First-principles data

interstitial B at the coincidence interface of Al-terminated θ-CuAl2(001) with Ti(0001), most favourable solute site, one atom per 1.08 nm² of interface, 3:15 surface-cell matching, twisted by 15°, Ti lattice strained 0.1% and -3.6% | r2SCAN (remark: an idealized interface, with no sites tried inside the Ti; the partner has distorted; the host has moments that may be an artifact; the interface was relaxed in a higher electronic state) | distance from the B solute to the nearest Al atom 2.24 Å | distance from the B solute to the nearest Ti atom 2.25 Å | Voronoi cell volume of the B solute 11.0 Å^3